r2SCAN predicts that the 180° domain wall on (100) in polar orthorhombic (Pca21) ZrO₂ (tetragonal pattern unchanged across the wall, polar layers staggered by half a cell, nonpolar axes a and b strained by 0% and -3%, respectively) (remark: not checked against measurements; the functionals may have ended in unlike forms of the wall) has a domain-wall energy of 439.8 mJ/m².
r2SCAN+rVV10 predicts that the 180° domain wall on (010) in polar orthorhombic (Pca21) Hf0.806Ti0.194O2 (with the tetragonal pattern kept and the polar layers in register, one random arrangement of 216 sites) (remark: not checked against measurements) has a domain-wall energy of 243 mJ/m² and a ⟨Eb⟩ for one-step motion of a flat wall, oxygen staying in its cation tetrahedron of 55 mJ/m².
r2SCAN+rVV10 predicts that the 180° domain wall on (100) in polar orthorhombic (Pca21) HfO₂ (with the tetragonal pattern kept and the polar layers shifted by half a cell) (remark: not checked against measurements; the functionals may have ended in unlike forms of the wall) has a domain-wall energy of 478.7 mJ/m².
HSE06 on r2SCAN+rVV10 geometries gives the 180° domain wall on (010) in polar orthorhombic (Pca21) Zr₀.₈₂₁Ce₀.₁₇₉O₂ (inverted tetragonal order, polar layers lined up across the wall, wall region of Pbca type, single disorder realization, 168 sites) (remark: not checked against measurements) a domain-wall energy of 9 mJ/m².